First-principles data

scandium nickel germanide (ScNi6Ge6) (space group #71) was studied in DFT (r2SCAN), where its electron occupation of the 3d subshell per scandium atom equals 2.1, its scandium 3d band centre (filled states only, Fermi level at zero) equals -2.71 eV, its electron occupation of the 3d subshell per nickel atom equals 8.9, its nickel 3d band centre (filled states only, Fermi level at zero) equals -2.32 eV, its electron occupation of the 4s subshell per germanium atom equals 1.5 and its germanium 4s band centre (filled states only, Fermi level at zero) equals -9.40 eV. Within r2SCAN+rVV10, strontium disulfide (SrS2) (space group #15) is found to have an electron occupation of the 3p subshell per sulfur atom of 4.8 and a sulfur 3p band centre (filled states only, valence band top at zero) of -2.55 eV. yttrium nickel iridium phosphide (Y2NiIr4P3) (space group #115) was studied in DFT (r2SCAN), where its electron occupation of the 4d subshell per yttrium atom equals 2.2, its yttrium 4d band centre (filled states only, Fermi level at zero) equals -3.30 eV, its electron occupation of the 3d subshell per nickel atom equals 8.8, its nickel 3d band centre (filled states only, Fermi level at zero) equals -2.15 eV, its electron occupation of the 5d subshell per iridium atom equals 7.9 and its iridium 5d band centre (filled states only, Fermi level at zero) equals -3.88 eV. magnesium aluminum oxide (Mg5Al7O16) (space group #10) was studied in DFT (r2SCAN), where its electron occupation of the 3p subshell per aluminum atom equals 0.7, its aluminum 3p band centre (filled states only, Fermi level at zero) equals -3.25 eV, its electron occupation of the 2p subshell per oxygen atom equals 5.3 and its oxygen 2p band centre (filled states only, Fermi level at zero) equals -2.11 eV.